Within HISS+SOC, tetragonal CdMgSSe [P-4m2] is found to have an atomic volume of 25.4 Å³ per atom.